Simulation summary

r2SCAN + spin-orbit coupling run on KLiMgS₂ (I4̄m2, tetragonal) finished: hole-band spin splitting = 14 meV, energy separation of the spin-split conduction bands = 0.00 meV
r2SCAN run on Cu3Ag2In8 (Cmmm) finished: V/N = 21.1 Å3/atom
r2SCAN run on La6CoRhIr2 (R3) finished: total DOS at the Fermi energy calculated with SOC = 0.48 per eV per atom, cohesive energy E_c including the spin-orbit interaction = 5.07 eV per atom
r2SCAN run on NiRu₃As₄ (Pm, monoclinic) finished: zz component of the Ni electric-field-gradient tensor in its principal axis system = 2.78 ×10²¹ V/m², asymmetry parameter η of the Ni EFG tensor = 0.12, magnitude of e²qQ/h at the Ni site = 10.9 MHz, highest nuclear quadrupole resonance frequency of nickel = 5.46 MHz
r2SCAN run on Mn₅Ru₃ (Cmmm, orthorhombic) finished: Re(ε) at 633 nm = 3.8, imaginary relative permittivity (2nk) at 633 nm = 35
r2SCAN run on Sr₃In₂ (C2/c, monoclinic) finished: elastic constant C46 = 1.3 GPa
r2SCAN run on SrMgSi (Pnma) finished: electron effective mass along the b axis = 0.13 m_e, electron effective mass along the c axis = 0.90 m_e, effective electron mass in the a direction = 1.0 m_e
r2SCAN+rVV10 run on BaPuCl₆ (R3̄, rhombohedral) finished: electron effective mass along the c axis = 23 m_e
HSE06 run on BHSe (C2/m, monoclinic) finished: calculated bandgap = 3.27 eV
r2SCAN run on CuAu₆Al (Cmmm, orthorhombic) finished: Bader volume averaged over Cu sites = 11.3 Å^3, Bader volume averaged over Au sites = 19.0 Å^3, Bader volume averaged over Al sites = 6.8 Å^3
r2SCAN run on TlLuNb₆Cl₁₈ (R3, rhombohedral) finished: occupation n_4d per Nb atom = 3.8, mean energy of the filled niobium 4d states measured from the valence band edge = -3.20 eV, occupation n_3p per Cl atom = 5.3, mean energy of the filled chlorine 3p states measured from the valence band edge = -4.42 eV
HSE06 run on NiPd₂O₂(SeO₄) (C2/c, monoclinic) finished: max. abs. magnetic moment per Ni atom (within atomic spheres) = 1.67 μ_B
r2SCAN run on K₃HgF₇ (Cm, monoclinic) finished: Bader volume averaged over K sites = 19.6 Å^3, Bader volume averaged over Hg sites = 14.6 Å^3, Bader volume averaged over F sites = 16.0 Å^3
r2SCAN+rVV10 run on C₁₄H₁₀O₄Sn (P1̄, triclinic) finished: Bader volume averaged over Sn sites = 26.7 Å^3, Bader volume averaged over H sites = 6.4 Å^3, Bader volume averaged over C sites = 10.3 Å^3, Bader volume averaged over O sites = 15.6 Å^3
HSE06 run on Rb₂KNpF₆ (P2₁/c, monoclinic) finished: calculated lowest direct bandgap = 2.55 eV
r2SCAN+U run on Cu2NiO4 (Fdd2) finished: Bader partial charge averaged over Cu sites = 1.27 e, Bader partial charge averaged over Ni sites = 1.40 e, Bader partial charge averaged over O sites = -0.98 e
r2SCAN run on Ca₂Pt₄Si₃Sb (P4̄m2, tetragonal) finished: total DOS at the Fermi energy calculated with SOC = 0.40 per eV per atom
r2SCAN run on Ti₂S₃ (dititanium trisulfide) (P3̄1c, trigonal) finished: Im ε_inter at ħω = 3 eV = 7.2, Im ε_inter at ħω = 5 eV = 8.2
r2SCAN run on Ru₃Rh (Pmmn, orthorhombic) finished: Re(ε) at 633 nm = -2.4, imaginary relative permittivity (2nk) at 633 nm = 57
HSE06 run on Ba3AsN (P63/mmc) finished: calculated bandgap = 1.46 eV
r2SCAN run on HfTi₄Nb (P2₁/m, monoclinic) finished: V/N = 18.5 Å3/atom
r2SCAN run on Ba₄Pt₂Au₅ (P2/m, monoclinic) finished: Im ε_inter at ħω = 3 eV = 9.3, Im ε_inter at ħω = 5 eV = 5.8
r2SCAN run on CaMgSi₂ (Pnma, orthorhombic) finished: shear modulus of elasticity = 39.8 GPa, Young's modulus of elasticity = 97.0 GPa, ν = 0.22, ρ_calc = 2.38 g/cm^3, hydrostatic bulk modulus = 57.4 GPa, elastic anisotropy index Aᵁ = 0.04
r2SCAN run on Y₄AlSn₃ (Pmm2, orthorhombic), 119Sn Mössbauer resonance finished: average isomer shift relative to CaSnO₃ or SnO₂ = 1.84 mm/s
r2SCAN run on Re₂Al (I4/mmm, tetragonal) finished: occupation n_5d per Re atom = 6.1, band center ε_5d − E_F of occupied Re states = -3.17 eV, occupation n_3p per Al atom = 2.2, band center ε_3p − E_F of occupied Al states = -4.43 eV
r2SCAN run on Sr₂Pd₃AlGe₄ (P4̄m2, tetragonal) finished: K_0 = 88 GPa
r2SCAN run on Fe7Ge (I4/mmm) finished: NN Fe–Fe separation = 2.49 Å, nearest-neighbour Fe–Ge distance = 2.49 Å
r2SCAN run on La₂Pd₄Au₂Ge (I4/mmm, tetragonal) finished: Im ε_inter at ħω = 3 eV = 10, Im ε_inter at ħω = 5 eV = 5.8
r2SCAN+rVV10 run on Tl₄USe₄ (C2/m, monoclinic) finished: local magnetic moment on U = 2.00 μ_B
r2SCAN+U run on Tl3NpBr6 (P21/c) finished: occupation n_4p per Br atom = 5.4, mean energy of the filled bromine 4p states measured from the valence band edge = -2.42 eV
r2SCAN run on VW₄Cr (P4/mmm, tetragonal) finished: unscreened Drude ħω_p = 6.51 eV, smallest eigenvalue of the unscreened plasma frequency tensor = 6.42 eV, solar absorptance of an opaque sample = 37 %, visible transmittance T_vis at a film thickness of 10 nm = 15 %, spectral width of the hyperbolic regime = 0.00 eV, average imaginary part of the interband relative permittivity (800–2500 nm) = 33
r2SCAN run on Zr₅CuPb₃ (P6₃/mcm, hexagonal) finished: Re(ε) at 633 nm = 8.8, imaginary relative permittivity (2nk) at 633 nm = 17